At the r²SCAN level, the Br_O defect in monoclinic HfO2 (charge state +1, at the O site coordinated by 3 Hf at 2.04–2.14 Å) shows a mean Bader charge on 2 Hf atoms at 2.5 Å from the defect centre of 2.55 e, a q_Bader(O) for one atom 2.6 Å from the defect center of -1.29 e, a q_Bader(Hf) for one atom 2.7 Å from the defect center of 2.60 e, an O QTAIM charge (single atom, 2.7 Å from the defect centre, lower-valued of 2 site types there) of -1.36 e, a net Bader charge of one oxygen atom located 2.7 Å from the center of the defect, for the higher-valued of 2 kinds of site there of -1.30 e and a q_Bader(O) for one atom 2.8 Å from the defect center of -1.35 e.